Computed values

Task: estimate the DD-PBE0 on HSE06 geometries result for the H_i–Zn_Al center in sapphire (Al2O3) (charge +2, spin 1, about C1 symmetry, nucleus: O with 4 Al at 1.87 to 2.02 Å, 2.49 Å from the atom with the most spin).
Answer: ¹⁷O isotropic hyperfine coupling constant -9.48 MHz, anisotropic part b of the ¹⁷O hyperfine interaction (A∥ = a_iso + 2b) -9.31 MHz, electric quadrupole interaction constant eQV_zz/h of O-17 -0.99 MHz and spin-up minus spin-down electron count in the atom's Voronoi cell 0.103 electrons

Task: estimate the r2SCAN on HSE06 geometries result for the Y_Hf–C_O center in monoclinic HfO2 (charge +2, spin 1/2, on the O site with 3 Hf at a mean 2.08 Å, about C1 symmetry, nucleus: O with 4 Hf at 2.12 to 2.28 Å, 2.56 Å from the atom with the most spin) (remark: in a test radical the isotropic part was over 25% off the all-electron value).
Answer: ¹⁷O isotropic hyperfine coupling constant -11.1 MHz and anisotropic part b of the ¹⁷O hyperfine interaction (A∥ = a_iso + 2b) -2.87 MHz